Q: What does MVS give for the (010) surface of SrMg2O3 (Immm) (4.1 Å film)?
A: The EA is 1.08 eV.

Q: What does LDA+U give for a 2D slab of InSnCrF6 (P3) (1 layer) (remark: doubtful)?
A: The EA is 5.06 eV.

Task: estimate the LDA result for the (010) facet of ordered Ge0.5Si0.5O2 (Cmmm) (9.2 Å film).
Answer: EA 5.60 eV

Task: estimate the TASK result for the (11-20) facet of Pb2Cd2SnSe5 (R-3m) (4.2 Å film).
Answer: EA 2.71 eV

Task: estimate the r2SCAN+rVV10 result for a sheet of Hf3S2SeTe3 (P31m) (1 layer).
Answer: EA 4.68 eV

Q: What does r2SCAN+rVV10 give for a 2D slab of V2MnBr6 (C2/m) (1 layer) (remark: not the ground state)?
A: The EA is 3.65 eV.

Q: What does AM05 give for the (100) facet of CsKPdH4 (I-4m2) (9.1 Å film)?
A: The EA is 1.32 eV.

Q: What does HISS give for the (110) facet of strontium carbonate (Ama2) (10.7 Å film)?
A: The EA is 0.95 eV.

Q: What does r2SCAN give for the (100) surface of Ag2TeS (Cmc21) (11.1 Å film)?
A: The EA is 4.40 eV.

Q: What does HSE06 give for the (11-20) facet of CaZnAsH (R-3m) (4.1 Å film)?
A: The EA is 2.31 eV.

Q: What does PBEsol give for the (010) surface of CuVO3 (Cm) (7.8 Å film)?
A: The EA is 4.94 eV.

Task: estimate the PBEsol result for the (11-20) facet of ordered Mg0.25Cd0.25Hg0.5Te (R3m) (11.5 Å film).
Answer: EA 4.20 eV

Q: What does HSE06 give for the (100) facet of MgGaNO (Pca2_1) (8.4 Å film)?
A: The EA is 2.84 eV.

Task: estimate the PBEsol result for the (10-11) facet of ilmenite-type calcium stannate (9.1 Å film).
Answer: EA 2.87 eV

Task: estimate the HSE06 result for the (11-20) surface of Pb4SnSe4Te (R-3m) (4.3 Å film).
Answer: EA 3.14 eV

Q: What does PBEsol give for the (001) surface of K2TeBr4I2 (C2/m) (19.3 Å film)?
A: The EA is 4.05 eV.

Task: estimate the PBEsol result for the (001) surface of Cu2HfS2Se (C2/m) (13.3 Å film).
Answer: EA 4.02 eV

Task: estimate the r2SCAN result for the (11-20) facet of CaTiSb2 (R3m) (4.0 Å film).
Answer: EA 3.81 eV

Q: What does r2SCAN+D3(BJ) give for a 2D slab of HfZrTiS6 (Cm) (1 layer)?
A: The EA is 5.61 eV.

Task: estimate the HISS result for the (010) facet of Rb2HOBr (P2_1/m) (6.6 Å film).
Answer: EA 1.13 eV

Q: What does r2SCAN give for the (010) facet of BiAlTe3 (P2_1/m) (4.1 Å film)?
A: The EA is 3.65 eV.

Q: What does HISS+SOC give for the (100) facet of barium zincate (Pnma) (14.9 Å film)?
A: The EA is 1.41 eV.

Task: estimate the HSE12 result for the (001) facet of BaTeSe2 (C2/c) (14.4 Å film).
Answer: EA 4.06 eV

Q: What does PBEsol+D3(BJ) give for the (0001) facet of bismuth sulfide (R-3c) (12.4 Å film)?
A: The EA is 3.59 eV.